First-principles data

Task: estimate the rev-vdW-DF2 on r2SCAN+rVV10 geometries result for one Pb atom on a perfect GaSe monolayer without a substrate (remark: the same calculation in r2SCAN+rVV10 missed its lab check).
Answer: E_bind at the most favourable binding site, free-atom reference, positive when bound 0.86 eV

Task: estimate the RPBE on r2SCAN+rVV10 geometries result for one Cu adatom on free-standing monolayer 1T-PtSe2 with one Pt vacancy (remark: the same calculation in r2SCAN+rVV10 missed its lab check; a much deeper state that heals the lattice may be missing; a lower state that displaces an atom of the sheet isn't counted).
Answer: E_bind at the most favourable binding site, free-atom reference, positive when bound 2.34 eV and most favourable site energy, adatom on the perfect sheet taken as zero -1.14 eV

Q: What does rev-vdW-DF2 on r2SCAN+rVV10 geometries give for single cobalt adatom on suspended monolayer MoSe2 (1H polytype) without defects (remark: the same calculation in r2SCAN+rVV10 missed its lab check)?
A: The E_bind at the most favourable binding site, free-atom reference, positive when bound is 2.33 eV and the ETS (through-sheet penetration, free atom = 0) is -1.48 eV.

Q: What does HSE06+rVV10 on r2SCAN+rVV10 geometries give for single Ru atom on unsupported 1H-phase WS2 monolayer with one substitutional O at an upper-face S site (remark: the same calculation in r2SCAN+rVV10 missed its lab check)?
A: The E_bind at the most favourable binding site, free-atom reference, positive when bound is 2.22 eV, the ETS (through-sheet penetration, free atom = 0) is 1.50 eV, the most favourable site energy, adatom on the perfect sheet taken as zero is 0.01 eV and the transition-state energy for passing through the sheet, relative to an adatom on the pristine sheet is 3.73 eV.

Q: What does r2SCAN+rVV10 give for one W atom on free-standing monolayer 1H-WSe2 with a vacancy of one W and three of its Se neighbours (cut from the upper face) (remark: this method missed its lab check)?
A: The E_bind at the most favourable binding site, free-atom reference, positive when bound is 8.65 eV, the ETS (through-sheet penetration, free atom = 0) is -7.23 eV, the E_f at the lowest-energy site (μ_W = bulk W) is -0.29 eV, the saddle-point energy for W permeation through the sheet, relative to bulk W is 1.12 eV, the most favourable site energy, adatom on the perfect sheet taken as zero is -7.47 eV and the transition-state energy for passing through the sheet, relative to an adatom on the pristine sheet is -6.05 eV.

Task: estimate the rev-vdW-DF2 on r2SCAN+rVV10 geometries result for single Ag atom on suspended pristine single-layer 1H-MoS2, 4% biaxial tension applied (remark: the same calculation in r2SCAN+rVV10 missed its lab check).
Answer: E_bind at the most favourable binding site, free-atom reference, positive when bound 0.73 eV and ETS (through-sheet penetration, free atom = 0) 2.69 eV

Task: estimate the r2SCAN+rVV10 result for one Zn adatom on free-standing monolayer 1H-MoS2 with a 21.8° pentagon/heptagon tilt grain boundary (Mo-Mo bonded) (remark: this method missed its lab check).
Answer: E_bind at the most favourable binding site, free-atom reference, positive when bound 1.61 eV, ETS (through-sheet penetration, free atom = 0) -0.76 eV, E_f at the lowest-energy site (μ_Zn = bulk Zn) 0.07 eV, saddle-point energy for Zn permeation through the sheet, relative to bulk Zn 0.92 eV, most favourable site energy, adatom on the perfect sheet taken as zero -1.42 eV and transition-state energy for passing through the sheet, relative to an adatom on the pristine sheet -0.57 eV

Q: What does rev-vdW-DF2 on r2SCAN+rVV10 geometries give for one Zr atom on free-standing graphene with a divacancy (remark: the same calculation in r2SCAN+rVV10 missed its lab check)?
A: The E_bind at the most favourable binding site, free-atom reference, positive when bound is 7.94 eV, the ETS (through-sheet penetration, free atom = 0) is -5.59 eV, the most favourable site energy, adatom on the perfect sheet taken as zero is -5.78 eV and the transition-state energy for passing through the sheet, relative to an adatom on the pristine sheet is -3.44 eV.

Q: What does RPBE on r2SCAN+rVV10 geometries give for one Hf atom on suspended single-layer 1T-ZrS2 with a closest-spaced pair of V_S, one per face (remark: the same calculation in r2SCAN+rVV10 missed its lab check; includes a lasting relaxation of the sheet; the empty opening is metastable; a lower state that displaces an atom of the sheet isn't counted; a site away from the opening is lower)?
A: The E_bind at the most favourable binding site, free-atom reference, positive when bound is 5.03 eV and the most favourable site energy, adatom on the perfect sheet taken as zero is -0.05 eV.

Q: What does HSE06+rVV10 on r2SCAN+rVV10 geometries give for one Ti atom on free-standing monolayer 1H-WSe2 with two neighbouring empty Se columns (remark: the same calculation in r2SCAN+rVV10 missed its lab check)?
A: The E_bind at the most favourable binding site, free-atom reference, positive when bound is 5.02 eV, the ETS (through-sheet penetration, free atom = 0) is -3.79 eV, the most favourable site energy, adatom on the perfect sheet taken as zero is -3.66 eV and the transition-state energy for passing through the sheet, relative to an adatom on the pristine sheet is -2.43 eV.

Task: estimate the RPBE on r2SCAN+rVV10 geometries result for one Ru atom on free-standing pristine hexagonal bilayer SiO2 (remark: the same calculation in r2SCAN+rVV10 missed its lab check).
Answer: E_bind at the most favourable binding site, free-atom reference, positive when bound -0.24 eV and ETS (through-sheet penetration, free atom = 0) 0.65 eV

Task: estimate the r2SCAN+rVV10 result for Zn adatom on free-standing 1H-WS2 monolayer with a WS_3 vacancy cut from the upper face, one W removed with three of its S neighbours (remark: this method missed its lab check).
Answer: E_bind at the most favourable binding site, free-atom reference, positive when bound 1.72 eV, ETS (through-sheet penetration, free atom = 0) -1.55 eV, E_f at the lowest-energy site (μ_Zn = bulk Zn) -0.04 eV, saddle-point energy for Zn permeation through the sheet, relative to bulk Zn 0.13 eV, most favourable site energy, adatom on the perfect sheet taken as zero -1.55 eV and transition-state energy for passing through the sheet, relative to an adatom on the pristine sheet -1.38 eV

Q: What does r2SCAN+rVV10 give for one Ti atom on free-standing monolayer 1H-MoS2 with two S vacancies, one in each face and as close as they can be, at 2% biaxial tension (remark: this method missed its lab check)?
A: The E_bind at the most favourable binding site, free-atom reference, positive when bound is 5.10 eV, the ETS (through-sheet penetration, free atom = 0) is -2.32 eV, the E_f at the lowest-energy site (μ_Ti = bulk Ti) is -0.22 eV, the saddle-point energy for Ti permeation through the sheet, relative to bulk Ti is 2.56 eV, the most favourable site energy, adatom on the perfect sheet taken as zero is -2.48 eV and the transition-state energy for passing through the sheet, relative to an adatom on the pristine sheet is 0.30 eV.

Task: estimate the RPBE on rescaled r2SCAN geometries result for the H-O pair (interstitial H and interstitial O) in Cu (space group Fm-3m) (108-site supercell, 3.60 Å apart, sharing 1 host neighbour, H beside 6 Cu, O beside 6 Cu) (remark: not checked against measurements).
Answer: pair binding energy (positive when binding is favorable) -0.044 eV

Q: What does rev-vdW-DF2 on r2SCAN+rVV10 geometries give for single Ir atom on S-deficient freestanding monolayer 1H-WS2, one S atom removed from the top surface (remark: the same calculation in r2SCAN+rVV10 missed its lab check)?
A: The E_bind at the most favourable binding site, free-atom reference, positive when bound is 5.70 eV, the ETS (through-sheet penetration, free atom = 0) is -0.91 eV, the most favourable site energy, adatom on the perfect sheet taken as zero is -2.62 eV and the transition-state energy for passing through the sheet, relative to an adatom on the pristine sheet is 2.17 eV.

Q: What does r2SCAN+rVV10 give for Ir adatom on free-standing graphene with a tetravacancy (one C and its three nearest neighbours removed) (remark: this method missed its lab check)?
A: The E_bind at the most favourable binding site, free-atom reference, positive when bound is 6.83 eV, the E_f at the lowest-energy site (μ_Ir = bulk Ir) is 0.75 eV and the most favourable site energy, adatom on the perfect sheet taken as zero is -5.64 eV.